First-principles data

Within HSE06, a complex of Zr incorporated on the La sublattice and Al incorporated on the La sublattice in A-La2O3 (charge 0, spin 1/2, about Cs symmetry, nucleus: Zr with 5 O at 2.05 to 2.34 Å and 1 Al at 3.12 Å, part of the defect and with the most spin) (remark: this charge is never the stable one) is found to have a net spin on the atom (in its Voronoi cell) of 0.467 electrons, a net s spin on the atom (in its PAW sphere) of 0.053 electrons, a net d spin on the atom (in its PAW sphere) of 0.261 electrons and a net f spin on the atom (in its PAW sphere) of 0.001 electrons.